{"compound": "platinum nickel oxide (PtNiO₂)", "space_group": "No. 166", "method": "PBEsol", "remark": "not the ground state", "net magnetic moment [μB/atom]": 0.26}